We ran r²SCAN on K3RbSeTe (R3m) and found that its ⟨ε_∞⟩ is 3.171, its static refractive index n(0) averaged over directions is 1.781 and its birefringence n_∥ − n_⊥ relative to the optic axis is -0.001.

We ran r²SCAN on CsZnSbBr4Cl2 (C2) and found that its average volume per atom is 37 Å3/atom.

We ran r²SCAN on AlGeSb (R-3m, #166) and found that its ρ_calc is 4.424 g/cc, its mean nearest-neighbour distance is 2.597 Å, its cell length a is 4.249 Å, its cell parameter along the c axis is 31.88 Å and its ⟨d⟩ from the Al site to its 4 NNs is 2.631 Å.

When TiAsSe (C2/m) is calculated with GGA-PBEsol (remark: doubtful: it relaxed to a cell whose proportions differ from the given one's by over 8%), the DOS within ~0.4 eV of E_F is 0.211 states/eV per atom and the frequency of the highest optical mode at Γ in the computed cell is 319.3 1/cm.